Calculated properties

* Ti₄FeRh₅ (space group P4/mmm, tetragonal): r2SCAN principal component of the electric field gradient at the iron site -6.04 ×10²¹ V/m², η of the EFG at Fe 0.00
* La₃Y₂In₃ (space group Immm, orthorhombic): r2SCAN principal component of the electric field gradient at the yttrium site 5.15 ×10²¹ V/m², η of the EFG at Y 0.48
* MgGa₃ (space group Pmm2, orthorhombic): r2SCAN principal component of the electric field gradient at the magnesium site -0.24 ×10²¹ V/m², η of the EFG at Mg 0.84, Mg quadrupolar coupling constant C_Q (absolute value) 1.14 MHz, Mg NQR frequency ν_NQR (highest line) 0.311 MHz
* LaAu₂Si (space group Cmcm, orthorhombic): r2SCAN principal component of the electric field gradient at the lanthanum site 9.41 ×10²¹ V/m², η of the EFG at La 0.69, La quadrupolar coupling constant C_Q (absolute value) 46.9 MHz, La NQR frequency ν_NQR (highest line) 9.53 MHz, principal component of the electric field gradient at the silicon site -2.89 ×10²¹ V/m², η of the EFG at Si 0.50
* C₁₄H₁₀Br₂HgN₄S₂ (space group C2/c, monoclinic): r²SCAN+rVV10 principal component of the electric field gradient at the sulfur site -22.6 ×10²¹ V/m², η of the EFG at S 0.79, S quadrupolar coupling constant C_Q (absolute value) 37.9 MHz, S NQR frequency ν_NQR (highest line) 20.9 MHz, principal component of the electric field gradient at the bromine site 40.6 ×10²¹ V/m², η of the EFG at Br 0.08
* NiPu₂O₈ (space group C2/m, monoclinic): r²SCAN+U principal component of the electric field gradient at the nickel site -4.29 ×10²¹ V/m², η of the EFG at Ni 0.10, Ni quadrupolar coupling constant C_Q (absolute value) 16.8 MHz, Ni NQR frequency ν_NQR (highest line) 8.41 MHz
* Fe₅Al₂ (space group R3̄m, rhombohedral): r2SCAN principal component of the electric field gradient at the aluminum site 0.58 ×10²¹ V/m², η of the EFG at Al 0.00, Al quadrupolar coupling constant C_Q (absolute value) 2.07 MHz, Al NQR frequency ν_NQR (highest line) 0.620 MHz
* SrPu₂Se₄ (space group Cmcm, orthorhombic): r²SCAN+rVV10 principal component of the electric field gradient at the strontium site 5.24 ×10²¹ V/m², η of the EFG at Sr 0.37, Sr quadrupolar coupling constant C_Q (absolute value) 38.7 MHz, Sr NQR frequency ν_NQR (highest line) 6.37 MHz